Simulation summary

CHCH(CH)O(ads) → CHCH(C)O(ads) + H(ads) on the Ir(211) surface
functional: harmonic transition-state theory on optB88-vdW//rev-vdW-DF2
remark: the same calculation in rev-vdW-DF2 missed its lab check on barriers
log10 kf(200 °C) in s⁻¹: 5.9
log10 kf(300 °C) in s⁻¹: 7.2
log10 kf(400 °C) in s⁻¹: 8.1
log10(k_rev/s⁻¹) at 300 °C, per site at unit coverages: 6.3

wurtzite GaN (P63mc), Si on N's site, net spin 0 μB at charge +5 and 1 μB at charge +4
functional: DD-r²SCAN
remark: it has rearranged away from the named sites; one charge is never the lowest (negative U); the same atoms are lower as another defect; an unsure charge correction; such values missed their lab check
structural relaxation energy of the q = +5 state from the atomic positions of the q = +4 state: 0.73 eV
Huang-Rhys parameter for charge state +5, from the relaxed geometry of charge state +4: 33
effective mode energy in charge state +5, one-dimensional +5/+4 configuration coordinate: 19 meV
structural relaxation energy of the q = +4 state from the atomic positions of the q = +5 state: 1.16 eV
Huang-Rhys parameter for charge state +4, from the relaxed geometry of charge state +5: 49
effective mode energy in charge state +4, one-dimensional +5/+4 configuration coordinate: 21 meV

Ga-doped wurtzite Al₀.₆₇Sc₀.₃₃N with Ga on 8.33% of cation sites, (0001) film, εxx = εyy = +3%, single SQS cell (Al₂₈Sc₁₆Ga₄N₄₈)
functional: DFT (PBEsol)
remark: not checked against measurements
clamped static relative permittivity perpendicular to the c axis: 10.67
ε∥(0) for E ∥ c at fixed strain: 18.42

amorphous Si₃N₄ with 4.3 NH₂ and 4.3 NH per 100 Å² of surface, reaction Ru(PhEt)(Et-chd) → Ru(PhEt)* + Et-chd (Ru(PhEt)(Et-chd) = (1-ethyl-1,4-cyclohexadiene)(ethylbenzene)ruthenium) at a full inhibitor layer of acetylacetone (enol) (bound by Hacac + NH2* → C5H7O2* + NH3; 3.4 per nm²), less one molecule per cell,, 1.16 nm² supercell, gas pressure 10 Pa
functional: transition-state theory on optB88-vdW//r²SCAN+rVV10
remark: not checked against measurements; from a constrained structure, not a true saddle; its edge-sharing tetrahedra may be unusually reactive; one patch of a glass that a learned potential made; the slab has a lower form; with estimated vibrations
log10 of the site-normalized net reaction rate in s⁻¹ at 150 °C, with competing channels neglected: -18.4
log10 of the site-normalized net reaction rate in s⁻¹ at 250 °C, with competing channels neglected: -13.8
log10 of the site-normalized net reaction rate in s⁻¹ at 350 °C, with competing channels neglected: -10.8

dissociation of adsorbed Ni(NO) into Ni* and NO* on Ni(111)
functional: harmonic transition-state theory on optB88-vdW//rev-vdW-DF2
remark: the same calculation in rev-vdW-DF2 missed its lab check on barriers
log10(k_rev/s⁻¹) at 300 °C, per site at unit coverages: 10.8

hydroxylated α-Al2O3(0001), with 15.3 bridging OH per nm², C atom (in C2H6AlO3; bonded to 2 H, O and Al) of the adsorbed product of the step O-AlMe2* + O3 → O-AlMe(CH2-OOOH)* (earlier: AlMe3 monomer binds at O-H and loses Me as CH4), coverage 0.73 per nm²
functional: PBEsol ΔSCF on r²SCAN+rVV10 geometries
remark: not checked against measurements; the product may have lower forms
C 1s CLS (reference: C bonded to 3 H and Al in TMAl gas): -0.61 eV

Si(100)-(2×1), with one OH and one H on each dimer, and every OH on the same side of the row, MoO2Cl2 adsorbed on a full inhibitor layer of (dimethylamino)trimethylsilane (bound by SiMe3(NMe2) + H* → SiC3H9* + C2H7N; 3.4 per nm²), less one molecule per cell,, 1.18 nm² cell
functional: transition-state theory on HSE06-D3(BJ)//r²SCAN+rVV10
remark: not checked against measurements; with estimated vibrations
Arrhenius parameter Ea of molecular desorption at 400 °C: 0.91 eV
base-10 logarithm of the rate constant for desorption of the intact molecule in s⁻¹ at 250 °C: 9.3
base-10 logarithm of the rate constant for desorption of the intact molecule in s⁻¹ at 400 °C: 11.2
base-10 logarithm of the rate constant for desorption of the intact molecule in s⁻¹ at 550 °C: 12.5

Lu5Pb3 (P63/mcm), r2SCAN structure
functional: r²SCAN + Boltzmann transport with a constant mean free path
remark: not checked against measurements
transverse orbital magnetoresistance Δρ/ρ at Bλ = 100 T nm (averaged over three axes): 2.8 %
transverse orbital magnetoresistance Δρ/ρ at Bλ = 1000 T nm (averaged over three axes): 64 %
relative resistivity change from orbital motion in a longitudinal magnetic field, averaged over three axes at Bℓ = 100 T nm: 1.2 %
relative resistivity change from orbital motion in a longitudinal magnetic field, averaged over three axes at Bℓ = 1000 T nm: 22 %

Mo(110) at a terrace loading of 3.6 F/nm², etch step *MoO + *F → MoOF(g) (the Mo is an adatom, and takes F from the terrace), surface unit cell of 1.12 nm²
functional: RPBE//r²SCAN+rVV10
remark: not checked against measurements
activation energy Ea: 0.21 eV
reverse barrier height referenced to the adsorbed products: 0.59 eV

free pair of neutral beryllium and krypton atoms, zero of energy at infinitely separated atoms, lowest electronic state obtained
functional: scalar-relativistic MP2
remark: not checked against measurements
E_int at R = 2.4 Å: 0.726 eV
E_int at R = 2.6 Å: 0.462 eV
E_int at R = 2.8 Å: 0.281 eV
E_int at R = 3 Å: 0.161 eV
E_int at R = 3.25 Å: 0.071 eV
E_int at R = 3.5 Å: 0.025 eV

gas-phase reaction InMe3(NCMe) → InMe3 + MeCN, NCMe: acetonitrile
functional: a collision-limit estimate on ωB97M(2)//PBE0-D3(BJ)
remark: not checked against measurements
maximum possible log10 k∞ at 200 °C, k∞ in s⁻¹: 12.0
maximum possible log10 k∞ at 300 °C, k∞ in s⁻¹: 12.9

process Al(Me-amd)(C₂H₅)₂_ad → Al(Me-amd)(C₂H₅)_ad + C₂H₅_ad on the Al/Ni-terminated NiAl(110) slab, Me-amd: N,N'-dimethylacetamidinate
functional: rev-vdW-DF2
remark: this method puts whole depositions too far uphill
ΔE_rxn (species adsorbed separately): 0.01 eV

N_Se in free-standing monolayer 1T-PtSe₂
functional: rev-vdW-DF2
remark: a lower bound, as the guest's own compounds aren't counted; not checked against measurements
defect formation energy in the neutral charge state, Pt-rich limit, N₂ gas as the N reservoir: 2.66 eV
defect formation energy in the neutral charge state, Se-rich limit, N₂ gas as the N reservoir: 3.10 eV

polar orthorhombic (Pca21) Hf0.5Zr0.5O2 with Sr on 3.12% of the cation sites and compensating vacancies on 1.56% of the O sites, stress-free, one quasi-random Zr16Hf15SrO63 cell
functional: r2SCAN meta-GGA
remark: not checked against measurements
mean high-frequency relative permittivity: 4.82

gaseous NFBr2, name: dibromofluoroamine
functional: B2GP-PLYP-D3(BJ)//ωB97X-D3(BJ)
vertical ionization energy: 10.47 eV

initially bare TiN(100), after adsorbing 5.6 O per nm², removal of one surface atom as Ti(g), 0.71 nm² cell
functional: r²SCAN+rVV10
remark: not checked against measurements; a rebuilt layer, which a real surface needn't reach; an upper bound
minimum removal energy over the sites sampled, any ligands coming from the surface: 11.77 eV

Y,Si-codoped m-ZrO₂ (P21/c), 6.25% Y and 3.12% Si per cation site, compensating V_O on 1.56% of O sites, 0 GPa, Zr₂₉Y₂SiO₆₃ quasirandom supercell, single configuration
functional: r²SCAN+rVV10
effective coordination number of O: 3.2
mean O bond length: 2.109 Å

reaction Ru(Me-amd)(CO)2* → Ru(Me-amd)(CO)* + CO* on Ru(10-11), Me-amd: N,N'-dimethylacetamidinate
functional: harmonic transition-state theory on RPBE//rev-vdW-DF2
remark: close to its periodic image, so may depend on the cell's size
log10(k_rev/s⁻¹) at 300 °C, per site at unit coverages: 12.5

gas-phase abstraction Ni(tmeda)Cl2 + H → Ni(CH3N(CH3)CH2CHN(CH3)CH3)Cl2 + H2, tmeda: tetramethylethylenediamine
functional: transition-state theory with Eckart tunneling on PBE0-D3(BJ)//ωB97X-D3(BJ)
remark: not checked against measurements; spin-contaminated
log10 k_HPL at 100 °C (k in cm³/molecule/s): -16.3
log10 k_HPL at 200 °C (k in cm³/molecule/s): -15.0
log10 k_HPL at 300 °C (k in cm³/molecule/s): -14.1
log10 k_HPL at 400 °C (k in cm³/molecule/s): -13.4

gas-phase DEA channel GeCl₂(NH₂) + e⁻ → GeCl₂⁻ + NH₂
functional: PBE0-D3(BJ)//ωB97X-D3(BJ)
remark: not checked against measurements
thermodynamic energy threshold E_thr at 0 K: 0.18 eV

V-substituted 2H-MoSe₂ (P63/mmc, 12.5% of the Mo sublattice, 2.0×10²¹ dopants/cm³), layered bulk crystal, periodic neutral dopants, pristine r2SCAN+rVV10 cell, no SOC
functional: TASK on r²SCAN+rVV10 geometries
remark: the same calculation in HSE06 missed its lab check
optical effective mass m*_opt (undoped host, rigid bands, same hole concentration): 1.01 mₑ
unscreened free-carrier plasma energy from rigid emptying of the undoped host's valence bands to the same hole concentration: 1.66 eV

CH₂NH(ads) → CHNH(ads) + H(ads) on Si-terminated NiSi₂(111)
functional: r²SCAN+rVV10//rev-vdW-DF2
remark: the same calculation in rev-vdW-DF2 missed its lab check
activation barrier relative to the adsorbed reactant: 0.99 eV
transition-state energy relative to the gas-phase reactant: -0.57 eV

otherwise Cl-terminated Ge(001)-(2×1), reaction GaCl3(g) → GaCl2* + Cl* (dissociative adsorption) at the two atoms of one dimer (bare Ge and bare Ge), surface cell area 2.56 nm²
functional: rev-vdW-DF2//r²SCAN+rVV10
remark: not checked against measurements
energy of reaction, from isolated reactants to product: -1.37 eV

a-In–Ga–Zn–O with cation ratio In:Ga:Zn = 2:1:1, In atom (bonded to 5 O at 2.06 to 2.19 Å), undefected host, quenched structure no. 7
functional: r²SCAN with semicore states
remark: such values missed their lab check, which had only other elements; a learned potential made the glass
¹¹⁵In nuclear quadrupole coupling constant (C_Q): 146 MHz